Simulation summary

- KSi in P-43n: r2SCAN C11 33.6 GPa, C12 9.9 GPa, C44 8.4 GPa
- Ag2ZnAl2 in No. 15: r2SCAN C44 51.1 GPa, C55 36.7 GPa, C66 40.2 GPa, C15 16.9 GPa, C25 -4.7 GPa, C35 11.1 GPa
- Ba2Sr5 in No. 12: r2SCAN C11 16.6 GPa, C12 9.4 GPa, C13 5.6 GPa, C22 12.8 GPa, C23 9.0 GPa, C33 16.3 GPa
- C4H10CaN8O6 in P-1: r²SCAN+rVV10 C11 30.5 GPa, C12 30.5 GPa, C13 23.0 GPa, C22 63.1 GPa, C23 26.0 GPa, C33 108 GPa
- Mn3Pd3Pt2 in No. 65: r2SCAN C44 94.0 GPa, C55 101 GPa, C66 103 GPa
- Sn8O5(PO4)2 in No. 12: r2SCAN C44 23.0 GPa, C55 35.1 GPa, C66 29.7 GPa, C15 -0.3 GPa, C25 -0.9 GPa, C35 -12.1 GPa
- SmNiGa2 in No. 65: r2SCAN C11 191 GPa, C12 56.8 GPa, C13 56.2 GPa, C22 209 GPa, C23 65.5 GPa, C33 160 GPa
- GdCu3(OH)6Cl3 in P-3m1: r2SCAN C11 124 GPa, C12 50.5 GPa, C13 32.6 GPa, C33 108 GPa, C44 17.5 GPa, C14 2.9 GPa